First-principles data

Q: What does r2SCAN give for Ag15In4Ga (space group P4/mmm)?
A: The Fermi-level DOS projected onto Ag 4d orbitals (per eV per Ag atom) is 0.044, the Fermi-level DOS projected onto In 5s orbitals (per eV per In atom) is 0.10, the Fermi-level DOS projected onto In 5p orbitals (per eV per In atom) is 0.52, the Fermi-level DOS projected onto Ga 4s orbitals (per eV per Ga atom) is 0.097 and the Fermi-level DOS projected onto Ga 4p orbitals (per eV per Ga atom) is 0.58.

Q: What does r2SCAN give for tetragonal K2PtNpO6 (space group I4/mmm, #139)?
A: The CIELAB lightness L* is 60, the a* is -4, the CIE b* is 12 and the colour coordinate C* (CIELAB) is 13.